amorphous In-Ga-Zn oxide (In:Ga:Zn = 2:3:1), O atom (bonded to 1 In and 2 Zn; 3.13 Å from the defect) at interstitial H (charge -1; as a hydroxyl; nearest metals Ga at 2.3 Å, In at 2.7 Å, In at 2.8 Å, In at 3.1 Å and Ga at 3.2 Å) | LAK on r²SCAN geometries (remark: such values missed their lab check; a learned potential made the glass; it may ionize in a larger cell; metals trap two of the electrons, and in HSE06 such forms are almost never as stable as charge +1) | nuclear quadrupole coupling constant C_Q of ¹⁷O: 3.91 MHz
amorphous Ga-Zn oxide (Ga:Zn = 2:1), O atom (bonded to 2 Ga and 1 Zn; 2.59 Å from the defect) at interstitial H (charge -1; as H on metal; nearest metals Ga at 1.5 Å, Ga at 2.6 Å, Ga at 2.8 Å, Ga at 3.1 Å and Zn at 3.1 Å) | LAK on r²SCAN geometries (remark: such values missed their lab check; a learned potential made the glass; usually not the lowest form at this charge; includes a lasting rearrangement of the glass) | nuclear quadrupole coupling constant C_Q of ¹⁷O: 5.40 MHz
amorphous ternary oxide containing indium and gallium in a mole ratio of 1 to 5, O atom (bonded to 1 In and 2 Ga at 1.87 to 2.16 Å) (the lower in coupling of 2 such), defect-free, melt-quenched sample 7 | r²SCAN with semicore states (remark: such values missed their lab check; a learned potential made the glass) | nuclear quadrupole coupling constant C_Q of ¹⁷O: -5.44 MHz
amorphous ternary oxide containing indium and gallium in a mole ratio of 1 to 2, O atom (bonded to 3 In and 1 Ga at 1.93 to 2.33 Å), defect-free, melt-quenched sample 7 | r²SCAN with semicore states (remark: such values missed their lab check; a learned potential made the glass) | nuclear quadrupole coupling constant C_Q of ¹⁷O: 2.17 MHz
amorphous ternary oxide containing indium and zinc in a mole ratio of 2 to 1, O atom (bonded to 4 In; to 3 In without the defect; 2.30 Å from the defect) at an O vacancy (charge +2; the missing O was bonded to 3 In and 1 Zn; nearest metals In at 2.3 Å, In at 2.3 Å, In at 2.6 Å, Zn at 2.7 Å and In at 3.3 Å) | HSE06 on r²SCAN geometries (remark: such values missed their lab check; a learned potential made the glass; includes a lasting rearrangement of the glass) | nuclear quadrupole coupling constant C_Q of ¹⁷O: 4.05 MHz
amorphous In-Ga-Zn oxide (In:Ga:Zn = 1:4:1), O atom (bonded to 1 In and 2 Ga; 3.76 Å from the defect) at an O vacancy holding one H (charge +1; as H on metal; the missing O was bonded to 1 In and 2 Ga; nearest metals Ga at 2.1 Å, In at 2.5 Å, Ga at 2.6 Å, Ga at 3.2 Å and Ga at 3.4 Å) | LAK on r²SCAN geometries (remark: such values missed their lab check; a learned potential made the glass) | nuclear quadrupole coupling constant C_Q of ¹⁷O: 4.87 MHz
a-InGaZnO4 cooled at a rate of 3 × 10¹² K/s, O atom (bonded to 1 In and 3 Zn; 3.73 Å from the defect) at interstitial H (charge +1; as a hydroxyl; nearest metals Ga at 2.2 Å, Zn at 2.4 Å, Zn at 2.4 Å, Zn at 2.5 Å and In at 2.7 Å) | LAK on r²SCAN geometries (remark: such values missed their lab check; a learned potential made the glass) | nuclear quadrupole coupling constant C_Q of ¹⁷O: 2.34 MHz
amorphous In-Ga-Zn-O (In:Ga:Zn = 1:1:2), O atom (bonded to 1 Ga and 3 Zn; 3.36 Å from the defect) at an O vacancy (charge +2; the missing O was bonded to 1 Ga and 3 Zn; nearest metals Zn at 1.7 Å, Zn at 2.4 Å, Ga at 2.4 Å, Zn at 3.0 Å and Ga at 3.3 Å) | r2SCAN (remark: such values missed their lab check; a learned potential made the glass; includes a lasting rearrangement of the glass) | nuclear quadrupole coupling constant C_Q of ¹⁷O: 3.90 MHz | quadrupolar asymmetry parameter η_Q: 0.82
amorphous In-Ga-Zn-O (In:Ga:Zn = 5:1:6), O atom (bonded to 1 In and 2 Zn; 2.89 Å from the defect) at interstitial H (charge +1; as a hydroxyl; nearest metals In at 2.5 Å, In at 2.6 Å, In at 2.7 Å, Ga at 2.7 Å and Zn at 3.0 Å) | LAK on r²SCAN geometries (remark: such values missed their lab check; a learned potential made the glass) | nuclear quadrupole coupling constant C_Q of ¹⁷O: 4.23 MHz
amorphous ternary oxide containing indium and gallium in a mole ratio of 3 to 1, O atom (bonded to 3 In; to 4 In without the defect; 1.98 Å from the defect) at an O vacancy (charge +2; the missing O was bonded to 3 In; nearest metals In at 2.2 Å, In at 2.3 Å, In at 2.4 Å, Ga at 3.6 Å and Ga at 3.8 Å) | HSE06 on r²SCAN geometries (remark: such values missed their lab check; a learned potential made the glass; includes a lasting rearrangement of the glass) | nuclear quadrupole coupling constant C_Q of ¹⁷O: 6.74 MHz
amorphous ternary oxide containing indium and gallium in a mole ratio of 2 to 1, O atom (of a hydroxyl; neighbours In at 2.11 Å (which has 6 O), In at 2.14 Å (6 O), In at 2.35 Å (6 O); H at 0.975 Å; 0.97 Å from the defect) at interstitial H (charge -1; as a hydroxyl; nearest metals In at 2.4 Å, In at 2.5 Å, In at 2.5 Å, In at 2.6 Å and Ga at 3.0 Å) | HSE06 on r²SCAN geometries (remark: such values missed their lab check; a learned potential made the glass; metals trap two of the electrons, and in HSE06 such forms are almost never as stable as charge +1; includes a lasting rearrangement of the glass) | nuclear quadrupole coupling constant C_Q of ¹⁷O: -5.24 MHz | quadrupolar asymmetry parameter η_Q: 0.35
amorphous Ga2O3, O atom (bonded to 3 Ga; 3.65 Å from the defect) at interstitial H (charge +1; as a hydroxyl; nearest metals Ga at 2.4 Å, Ga at 2.5 Å, Ga at 2.8 Å, Ga at 3.0 Å and Ga at 3.1 Å) | LAK on r²SCAN geometries (remark: such values missed their lab check; a learned potential made the glass; includes a lasting rearrangement of the glass) | nuclear quadrupole coupling constant C_Q of ¹⁷O: 4.79 MHz
amorphous Ga-Zn oxide (Ga:Zn = 1:1), O atom (bonded to 2 Ga and 1 Zn; 3.21 Å from the defect) at interstitial H (charge -1; as a hydroxyl; nearest metals Ga at 2.4 Å, Ga at 2.6 Å, Zn at 2.7 Å, Ga at 2.8 Å and Ga at 2.8 Å) | HSE06 on r²SCAN geometries (remark: such values missed their lab check; a learned potential made the glass; metals trap two of the electrons) | nuclear quadrupole coupling constant C_Q of ¹⁷O: 6.00 MHz
amorphous In-Ga-Zn-O (In:Ga:Zn = 3:2:1), O atom (neighbours Ga at 1.89 Å (which has 5 O), Ga at 1.96 Å (5 O), In at 2.33 Å (5 O), In at 2.64 Å (6 O); 2.73 Å from the defect) at interstitial H (charge -1; as H on metal; nearest metals In at 1.9 Å, In at 2.2 Å, In at 2.7 Å, In at 2.8 Å and Ga at 2.9 Å) | LAK on r²SCAN geometries (remark: such values missed their lab check; a learned potential made the glass; usually not the lowest form at this charge) | nuclear quadrupole coupling constant C_Q of ¹⁷O: 3.34 MHz | quadrupolar asymmetry parameter η_Q: 0.51
amorphous In-Zn oxide (In:Zn = 1:1), O atom (bonded to 1 In and 3 Zn; 2.99 Å from the defect) at interstitial H (charge -1; as a hydroxyl; nearest metals Zn at 2.4 Å, Zn at 2.5 Å, Zn at 2.8 Å, Zn at 2.8 Å and Zn at 2.8 Å) | r2SCAN (remark: such values missed their lab check; a learned potential made the glass; it may ionize in a larger cell; metals trap two of the electrons, and in HSE06 such forms are almost never as stable as charge +1) | nuclear quadrupole coupling constant C_Q of ¹⁷O: -2.57 MHz | quadrupolar asymmetry parameter η_Q: 0.86
amorphous In-Zn oxide (In:Zn = 5:1), O atom (neighbours In at 2.08 Å (which has 5 O), In at 2.12 Å (5 O), In at 2.15 Å (6 O); 3.88 Å from the defect) at an O vacancy (charge 0; the missing O was bonded to 3 In; nearest metals In at 1.6 Å, In at 1.7 Å, In at 2.0 Å and In at 3.8 Å) | HSE06 on r²SCAN geometries (remark: such values missed their lab check; a learned potential made the glass; the sign means little, as η is near 1) | nuclear quadrupole coupling constant C_Q of ¹⁷O: -2.78 MHz | quadrupolar asymmetry parameter η_Q: 0.91
amorphous In-Ga-Zn-O (In:Ga:Zn = 4:1:1), O atom (bonded to 2 In and 1 Zn; 3.49 Å from the defect) at interstitial H (charge -1; as H on metal; nearest metals In at 1.8 Å, Zn at 2.0 Å, In at 2.6 Å, Ga at 3.0 Å and Ga at 3.2 Å) | r2SCAN (remark: such values missed their lab check; a learned potential made the glass; usually not the lowest form at this charge) | nuclear quadrupole coupling constant C_Q of ¹⁷O: 5.54 MHz | quadrupolar asymmetry parameter η_Q: 0.32
amorphous ternary oxide containing indium and zinc in a mole ratio of 1 to 2, O atom (bonded to 2 In and 2 Zn; 3.93 Å from the defect) at an O vacancy holding one H (charge +1; as H on metal; the missing O was bonded to 1 In and 3 Zn; nearest metals Zn at 1.9 Å, Zn at 2.0 Å, In at 2.3 Å, Zn at 2.6 Å and Zn at 3.4 Å) | r2SCAN (remark: such values missed their lab check; a learned potential made the glass) | nuclear quadrupole coupling constant C_Q of ¹⁷O: 2.52 MHz | quadrupolar asymmetry parameter η_Q: 0.66
amorphous In-Ga-Zn-O (In:Ga:Zn = 1:3:6), O atom (bonded to 1 Ga and 3 Zn; 3.44 Å from the defect) at interstitial H (charge +1; as a hydroxyl; nearest metals Zn at 2.3 Å, Zn at 2.4 Å, Zn at 2.8 Å, Zn at 2.9 Å and In at 2.9 Å) | r2SCAN (remark: such values missed their lab check; a learned potential made the glass) | nuclear quadrupole coupling constant C_Q of ¹⁷O: -2.13 MHz | quadrupolar asymmetry parameter η_Q: 0.41
amorphous Ga-Zn oxide (Ga:Zn = 1:2), O atom (bonded to 1 Ga and 2 Zn at 1.83 to 1.94 Å), defect-free, quenched sample 6 | LAK on r²SCAN geometries (remark: such values missed their lab check; a learned potential made the glass) | nuclear quadrupole coupling constant C_Q of ¹⁷O: 4.28 MHz
amorphous In-Ga-Zn-O (In:Ga:Zn = 2:1:3), O atom (bonded to 2 In and 2 Zn; 3.30 Å from the defect) at an O vacancy holding one H (charge -1; as H on metal; the missing O was bonded to 1 In and 3 Zn; nearest metals In at 1.6 Å, Zn at 2.0 Å, Zn at 2.0 Å, Zn at 2.2 Å and Zn at 3.1 Å) | LAK on r²SCAN geometries (remark: such values missed their lab check; a learned potential made the glass; it may ionize in a larger cell; metals trap two of the electrons, and in HSE06 such forms are almost never as stable as charge +1; the sign means little, as η is near 1) | nuclear quadrupole coupling constant C_Q of ¹⁷O: -2.29 MHz
amorphous Ga-Zn oxide (Ga:Zn = 5:1), O atom (bonded to 3 Ga at 1.86 to 1.98 Å), defect-free, quenched sample 4 | r²SCAN with semicore states (remark: such values missed their lab check; a learned potential made the glass) | nuclear quadrupole coupling constant C_Q of ¹⁷O: 6.12 MHz
amorphous In-Ga-Zn-O (In:Ga:Zn = 3:1:1), O atom (bonded to 4 In at 2.08 to 2.36 Å), defect-free, melt-quenched sample 7 | r²SCAN with semicore states (remark: such values missed their lab check; a learned potential made the glass) | nuclear quadrupole coupling constant C_Q of ¹⁷O: -2.02 MHz
amorphous In2O3, O atom (bonded to 4 In; 3.07 Å from the defect) at an O vacancy (charge +2; the missing O was bonded to 4 In; nearest metals In at 2.1 Å, In at 2.1 Å, In at 2.6 Å, In at 3.0 Å and In at 3.5 Å) | r2SCAN (remark: such values missed their lab check; a learned potential made the glass) | nuclear quadrupole coupling constant C_Q of ¹⁷O: 1.91 MHz | quadrupolar asymmetry parameter η_Q: 0.38